When C2 N2 V1 W3 in P3m1 is calculated with r2SCAN meta-GGA, the electronic DOS in a window of about ±0.2 eV centered on the Fermi energy is 0.259 states/eV per atom. We ran HSE06 hybrid DFT on Au1 Sb1 Te2 in Cmmm and found that its theoretical energy band gap is 0.00 eV. We ran MS2 on Al2 Fe3 Ti1 in P4/mmm (-1.2% (001) biaxial strain) and found that its net magnetic moment μ is 0.24 μB per atom. We ran PBEsol+DMFT on Nb2 Ta1 Te8 W1 in Imm2 and found that its maximum long-time d-shell magnetic moment in the paramagnetic phase is 0.309 μ_B, its largest instantaneous d-electron local moment is 1.768 μ_B and its mass enhancement factor is 1.127. When Br2 Ge1 I1 in C2/m (3 GPa) is calculated with r²SCAN+D3(BJ), the m_e* is 0.64 m0. When Nb3 W2 in C2/m is calculated with r2SCAN meta-GGA, the θ_D from the mean sound velocity is 257.4 K. We ran HSE06 hybrid DFT on In1 N1 Sc2 Y1 in P4/mmm and found that its theoretical energy band gap is 0.00 eV. We ran GFN1-xTB (tight binding) on Al1 Ga2 In4 P7 in R3m (+1% strain applied along the [1-100] axis) and found that its cell volume per atom is 24.4 Å³/atom. We ran PET-OMat-S+D3(BJ) (machine-learned potential) on SnBiSe3 in R-3 (-1.6% biaxial strain in the (0001) plane) and found that its cell volume per atom is 28.0 Å³/atom. When Ag2 Co3 Mo3 in Pmm2 is calculated with SevenNet-l3i5 (machine-learned potential), the cell volume per atom is 14.5 Å³/atom. We ran r²SCAN+D3(BJ)-ATM on PdAl2 in Fm-3m (at 8 GPa) and found that its theoretical energy band gap is 0.00 eV. We ran MACE-MPA-0 (machine-learned potential) on O6 Pb1 Sn2 Sr1 in P4/nbm and found that its ω_max(Γ) of the simulation cell is 697.3 cm⁻¹ and its total energy with respect to the I-42m-ordered phase is 0.583 meV atom⁻¹. We ran SOGGA on Se4 Sn1 Ta2 in Imm2 and found that its electronic DOS in a window of about ±0.2 eV centered on the Fermi energy is 0.287 states/eV per atom. When Co6 Ge6 Ti1 in P6/mmm (ε = -3% along [11-20], all other strain components zero) is calculated with r2SCAN meta-GGA (remark: doubtful: the average over energy may be far from the value at the Fermi level itself, and can even change the other way), the electronic DOS in a window of about ±0.4 eV centered on the Fermi energy is 0.638 states/eV per atom. When Ga1 Pb1 V4 in P4/mmm (lattice parameters set to V₄GaGe values) is calculated with r2SCAN meta-GGA, the optical reflectance for 589 nm light is 52.35 %, the n at 589 nm is 3.909, the imaginary refractive index (589 nm) is 2.953, the n at 193 nm is 1.612 and the imaginary refractive index (193 nm) is 2.351. We ran HSE06 hybrid DFT on Al6 As1 N5 in R3 (+1% (0001) biaxial strain) and found that its cell volume per atom is 12.1 Å³/atom. We ran HSE06 hybrid DFT on Ce1 F1 N1 in R-3m ([1-100]–[0001] shear strain: +5.4%) (remark: doubtful) and found that its m_e* is 4.69 m0. We ran PET-OMAD-S+D3(BJ) (machine-learned potential) on Mg3Cd3Se4Te2 in P3m1 and found that its lowest zone-center optical phonon frequency (negative if imaginary) is 17.98 cm⁻¹. We ran rev-vdW-DF2 on CH₄N₂Te in P4/nmm and found that its C33 is 48.79 GPa, its C44 is 7.05 GPa and its Poisson's ratio (Hill) is 0.306. We ran optB88-vdW on Al1 Ga1 Sb2 in R3m and found that its orientationally averaged effective hole mass (harmonic average) is 0.071 m0. When Al1 O6 Ru1 Sr2 in Fm-3m is calculated with DFT-LDA (remark: not the ground state), the electronic DOS in a window of about ±0.2 eV centered on the Fermi energy is 0.537 states/eV per atom, the electron spin polarization in an energy window around E_F is -3.34 % and the maximum local spin moment is 0.852 μ_B. When Cr1 N4 Nb3 in R-3m is calculated with PBEsol+DMFT, the maximum long-time d-shell magnetic moment in the paramagnetic phase is 2.000 μ_B and the largest instantaneous d-electron local moment is 2.513 μ_B. We ran PET-MAD-S 1.6 (machine-learned potential) on C4 Hf3 Mo1 in I4/mmm and found that its C44 is 115.5 GPa, its Poisson's ratio (Hill) is 0.246, its longitudinal wave velocity of the polycrystalline aggregate is 6.118 km s⁻¹, its transverse acoustic velocity v_T in polycrystalline form is 3.550 km s⁻¹ and its θ_D from the mean sound velocity is 515.6 K. We ran r2SCAN meta-GGA on Co1 Cu2 Ga2 Pt1 Zr2 in P-4m2 and found that its formation energy per atom is -0.49 eV per atom. When SrCuO2 in Cmcm (+1% uniaxial strain along [010]) is calculated with MACE-MPA-0 (machine-learned potential), the strain-induced change in total energy is 0.528 meV atom⁻¹ and the uniaxial stress (+ tensile, − compressive) is 1.228 GPa. When Fe2 Nb3 W1 in P4/mmm (FM state) is calculated with MVS, the net magnetic moment μ is 0.49 μB per atom. When monoclinic Ga₂Se₃ (+2% strain applied along the [001] axis) is calculated with r2SCAN meta-GGA, the orientationally averaged effective hole mass (harmonic average) is 0.421 m0, the strain-induced change in total energy is 2.147 meV atom⁻¹ and the uniaxial stress (+ tensile, − compressive) is 1.432 GPa. We ran WC on C1 Cu1 N1 O1 in Cm (+1.2% strain applied along the [010] axis) and found that its theoretical energy band gap is 2.31 eV. We ran r2SCAN meta-GGA on Mo6Ni7 in R-3m (+1% uniaxial strain along [1-100]) and found that its theoretical energy band gap is 0.00 eV. When Al1 Ga1 Ti4 in Cmmm is calculated with PET-OMat-S (machine-learned potential), the incompressibility is 116 GPa. When Be1 P2 in P2₁/c ((010)-plane biaxial strain: +1%, cell clamped out of plane) is calculated with r2SCAN meta-GGA (remark: doubtful), the m_e* is 0.49 m0. We ran vdW-DF-cx on Al1 Ga1 In8 P6 Sb4 in C2 and found that its theoretical energy band gap is 0.00 eV.